- LaY$_2$GaO$_6$ (space group No. 4): DFT-HSE06 theoretical band gap 5.1 eV
- Pd$_2$ZrGa (space group No. 194): DFT-PBE theoretical band gap 0.0 eV
- K$_2$MoO$_2$S$_2$ (space group No. 15): DFT-HSE06 theoretical band gap 2.8 eV
- ZnMnVO$_4$ (space group No. 74): r2SCAN+U theoretical band gap 0.1 eV
- Cs$_3$HgCd$_2$P$_3$ (space group No. 59): DFT-HSE06 theoretical band gap 0.7 eV
- LiFePt$_3$O$_8$ (space group No. 166): DFT-r2SCAN theoretical band gap 1.3 eV
- ScSiSe3 (space group R-3): DFT-HSE06 theoretical band gap 2.0 eV
- RbCaCl3 (space group R-3c): GW (G0W0 from r2SCAN) theoretical band gap 8.6 eV
- half-Heusler NaZnAs: DFT-HSE06 theoretical band gap 0.7 eV
- CoCO3 (space group R-3c): DFT-PBE theoretical band gap 0.5 eV
- CsZnAs (space group No. 194): r2SCAN+rVV10 theoretical band gap 0.7 eV
- BiGaO$_3$ (space group No. 161): DFT-HSE06 theoretical band gap 4.2 eV
- NaSrAs (space group No. 189): HSEsol theoretical band gap 1.6 eV
- CdFeF6 (space group P-31c): r2SCAN+U theoretical band gap 0.3 eV
- BaHgO$_2$ (space group No. 194): DFT-HSE06 theoretical band gap 4.0 eV
- Li2CaTe2 (space group P-3m1): DFT-HSE06 theoretical band gap 3.2 eV